Co5Cu3Al7Si (R3m) was studied in r²SCAN, where its total magnetic moment per atom equals 0.07 μB per atom.

Within r²SCAN, trigonal Zr2Pb2C (P-3m1) (remark: the magnetic order is undecided) is found to have a total magnetic moment per atom of 0.06 μB per atom.

Within r²SCAN+rVV10, cubic ScIrAl2 (Fm-3m) is found to have a total magnetic moment per atom of 0.00 μB per atom.

Within r²SCAN, rhombohedral Lu8Zr7N6 (R-3m) is found to have a total magnetic moment per atom of 0.00 μB per atom.

monoclinic CuNbF8 (P2/c) was studied in r²SCAN (remark: the magnetic order is undecided), where its total magnetic moment per atom equals 0.20 μB per atom.

Within r²SCAN+U, rhombohedral NiO2 (R-3m) is found to have a total magnetic moment per atom of 0.00 μB per atom.

monoclinic Sc4GeTe4 (P2_1/m) was studied in r²SCAN+rVV10, where its total magnetic moment per atom equals 0.00 μB per atom.

tetragonal Li6Cd2ZnSi3Se12 (I-4) was studied in r²SCAN+rVV10, where its total magnetic moment per atom equals 0.00 μB per atom.